compound	system	functional	remark	log10 of the uptake rate on CoSi2(111) over that on HfO2 (150 °C)	log10 of the uptake rate on CoSi2(111) over that on HfO2 (250 °C)	log10 of the uptake rate on CoSi2(111) over that on HfO2 (350 °C)
bare CoSi2(111), ending in a Si-Co-Si trilayer versus amorphous HfO2 with 6.7 OH per nm²	initial uptake of tetrakis(dimethylamido)hafnium with no inhibitor, precursor at 10 Pa	transition-state theory on rev-vdW-DF2//r2SCAN+rVV10 (no better than guessing on published processes)	this method missed its lab check on sticking probabilities; first steps on ideal surfaces, not a film's selectivity; one patch of a glass that a learned potential made; this approach missed its lab check on selectivity; uptake on CoSi2(111) may be too high	0.0	0.0	0.2